DFT results

[r²SCAN] LaTaSi3, (11-20) slab, thickness: approx. 9 Å, indexing: ordered cell, substitution: Ge for outermost Si: calculated VBM–CBM gap = 0.0 eV
[MS-B86bl] Mg3Pd2Ag3 (P-62m), neutral Ag vacancy (V_Ag), 24 atoms per supercell: mean density of states in a window of roughly ±0.4 eV centred on E_F = 0.318 states/eV per atom
[HSE06] Ga2SSe2 (Cm), neutral H interstitial (H_i), 30 atoms per supercell: calculated width of the largest electronic gap close to E_F = 1.468 eV, calculated gap between the highest occupied and lowest unoccupied levels = 0.000 eV
[PET-OMat-S (machine-learned potential)] Rb3KIn4Sb4H4 (R3m): bulk modulus B = 20 GPa